Simulation summary

formula  space group  system  method  result
AlTaO4 (aluminium tantalate)  C2/m, #12  +3% shear strain between [010] and [001]  DFT (PBE)  mean distance to the nearest neighbour 1.884 Å; shortest distance from Al to its first shell of neighbours 1.841 Å; longest distance from Al to its first shell of neighbours 2.006 Å
Ge3NiPd5  Amm2, #38  -2.4% biaxial strain in the (001) plane, other dimensions held  r2SCAN meta-GGA  mean distance to the nearest neighbour 2.427 Å; shortest distance from Ni to its first shell of neighbours 2.351 Å; longest distance from Ni to its first shell of neighbours 2.353 Å
As2Cl2Na3P  Fmm2, #42  on the lattice of Na3PAs2Br2  DFT (PBEsol)  mean distance to the nearest neighbour 2.571 Å; mean distance from the Cl site to its 5 nearest neighbours 2.977 Å
ZnIn2S4 (indium zinc sulfide)  -  sheet, +3% uniaxial strain along a shortest lattice vector, other dimensions held  DFT-LDA  mean distance to the nearest neighbour 2.401 Å; height between the outermost atoms 9.141 Å; shortest distance from In to its first shell of neighbours 2.387 Å; longest distance from In to its first shell of neighbours 2.739 Å
O5VW  I4mm, #107  on the lattice of SnWO5  DFT (PBEsol)  mean distance to the nearest neighbour 1.902 Å; mean distance from the V site to its 5 nearest neighbours 1.923 Å
GeRh3  Pm-3m, #221  -  DFT (PBE)  mean distance to the nearest neighbour 2.725 Å; lattice constant a 3.853 Å; mean distance from the Rh site to its 12 nearest neighbours 2.725 Å
N6NbTa2V3  P-6, #174  +3% biaxial strain in the (0001) plane, other dimensions held  r2SCAN meta-GGA  mean distance to the nearest neighbour 2.026 Å; shortest distance from Ta to its first shell of neighbours 2.169 Å; longest distance from Ta to its first shell of neighbours 2.170 Å
24R-carborundum  -  +1.5% shear strain between [1-100] and [0001]  DFT (PBE)  mean distance to the nearest neighbour 1.892 Å; shortest distance from C to its first shell of neighbours 1.890 Å; longest distance from C to its first shell of neighbours 1.903 Å
La2PdCuSb4  P-4m2  +3% shear strain between [110] and [001]  DFT (PBEsol)  mean distance to the nearest neighbour 2.903 Å; shortest distance from Pd to its first shell of neighbours 2.660 Å; longest distance from Pd to its first shell of neighbours 2.671 Å
AlInPSb  P-4m2, #115  -3% uniaxial strain along [100], other dimensions held  DFT (PBEsol)  mean distance to the nearest neighbour 2.512 Å; shortest distance from Al to its first shell of neighbours 2.415 Å; longest distance from Al to its first shell of neighbours 2.614 Å
AsIn2Sb  P-4m2, #115  +3% biaxial strain in the (001) plane, other dimensions held  DFT (PBE)  mean distance to the nearest neighbour 2.806 Å; shortest distance from Sb to its first shell of neighbours 2.893 Å; longest distance from Sb to its first shell of neighbours 2.893 Å
CdCuS2  P-4m2, #115  on the lattice of CuZnS2  DFT (PBE)  mean distance to the nearest neighbour 2.261 Å; mean distance from the Cd site to its 4 nearest neighbours 2.432 Å
GaSb (gallium(III) antimonide)  Pmmn, #59  on the lattice of AlSb  DFT (PBE)  mean distance to the nearest neighbour 2.870 Å; mean distance from the Ga site to its 6 nearest neighbours 2.903 Å
Hf2O6RbSc  Amm2, #38  on the lattice of KScHf2O6  r2SCAN meta-GGA  mean distance to the nearest neighbour 2.087 Å; mean distance from the Rb site to its 20 nearest neighbours 3.240 Å
ZnCl2 (zinc dichloride)  -  sheet, -2% biaxial strain in its plane  DFT (PBE)  mean distance to the nearest neighbour 2.470 Å; height between the outermost atoms 2.800 Å; shortest distance from Zn to its first shell of neighbours 2.470 Å; longest distance from Zn to its first shell of neighbours 2.470 Å
Mo5N6Zr  C2/m, #12  on the lattice of ZrTi5N6  DFT (PBE)  mean distance to the nearest neighbour 2.083 Å; mean distance from the Mo site to its 6 nearest neighbours 2.170 Å